Calculated properties

Crystal & Symmetry & Theory & Result \\
\hline
Sr4Sn3VO12 & Fmmm & r²SCAN+U & n(O 2p) per atom summed over filled states 5.2; centre of gravity of the occupied O 2p states with respect to the top of the valence band -3.42 eV \\
uranyl metaborate (UB2O6) & C2/c, no. 15 & r²SCAN+rVV10 & n(O 2p) per atom summed over filled states 4.6; centre of gravity of the occupied O 2p states with respect to the top of the valence band -2.71 eV \\
C38H20F12N4O4Pd2 & P-1, no. 2 & r²SCAN+rVV10 & n(C 2p) per atom summed over filled states 2.5; centre of gravity of the occupied C 2p states with respect to the top of the valence band -6.13 eV; n(O 2p) per atom summed over filled states 4.5; centre of gravity of the occupied O 2p states with respect to the top of the valence band -6.23 eV; n(F 2p) per atom summed over filled states 4.9; centre of gravity of the occupied F 2p states with respect to the top of the valence band -7.65 eV \\
Au2MnIn & Fm-3m & r²SCAN & n(Au 5d) per atom summed over filled states 9.7; barycentre of the filled part of the Au 5d band referenced to the Fermi energy -5.17 eV; n(Mn 3d) per atom summed over filled states 5.5; barycentre of the filled part of the Mn 3d band referenced to the Fermi energy -3.59 eV; n(In 5s) per atom summed over filled states 1.4; barycentre of the filled part of the In 5s band referenced to the Fermi energy -6.50 eV \\
SrRu2Al9 & P6/mmm, no. 191 & r²SCAN & n(Ru 4d) per atom summed over filled states 7.8; barycentre of the filled part of the Ru 4d band referenced to the Fermi energy -2.73 eV; n(Al 3p) per atom summed over filled states 2.1; barycentre of the filled part of the Al 3p band referenced to the Fermi energy -3.12 eV \\
Cs2NaAmBr6 & Fm-3m, no. 225 & r²SCAN+rVV10 & n(Cs 5p) per atom summed over filled states 6.0; centre of gravity of the occupied Cs 5p states with respect to the top of the valence band -7.58 eV; n(Am 6d) per atom summed over filled states 2.0; n(Am 5f) per atom summed over filled states 6.3; centre of gravity of the occupied Am 5f states with respect to the top of the valence band -0.74 eV; n(Br 4p) per atom summed over filled states 5.5 \\
La4Zn3Si5 & P-6m2, no. 187 & r²SCAN & n(Si 3p) per atom summed over filled states 3.2; barycentre of the filled part of the Si 3p band referenced to the Fermi energy -2.68 eV \\
silver tetrachlorogallate (AgGaCl4) & I-4, no. 82 & r²SCAN+rVV10 & n(Ag 4d) per atom summed over filled states 9.9; centre of gravity of the occupied Ag 4d states with respect to the top of the valence band -1.23 eV; n(Ga 4s) per atom summed over filled states 0.9; centre of gravity of the occupied Ga 4s states with respect to the top of the valence band -8.32 eV; n(Ga 4p) per atom summed over filled states 1.5; n(Cl 3p) per atom summed over filled states 5.4 \\